With PET-OMat-S (machine-learned potential), we obtain for CdZnS2 in P-4m2 a cell volume per atom of 23.0 A^3/atom.
With LDA, we obtain for SrHfBi2Sb4 in P4/mmm (remark: doubtful: the cell and its end members may not have kept one structure) a SrHfBi6–SrHfSb6 mixing energy (P4/mmm endmembers as reference) of -20.63 meV/atom.
With PBEsol, we obtain for Cd substituting for Al in CoCuAl2 in P4/mmm (1 in 16) (remark: doubtful: the cells may be in different spin or electronic states, so their differences needn't come from the stated change) a density of states within about 0.4 eV of the Fermi energy of 0.416 states/eV per atom, a spin polarisation of the electronic states near the Fermi level of 1.26 %, a total spin magnetic moment of the cell of 2.934 Bohr magnetons and a highest spin moment of any atom of 0.428 Bohr magnetons.
Calculations on a nitrogen substitutional on oxygen (2-fold site) in TiO2 in Pnma, No. 62 (1-in-16 replacement) with r²SCAN yield a total spin magnetic moment of the cell of 1 Bohr magnetons and a highest spin moment of any atom of 0.572 Bohr magnetons.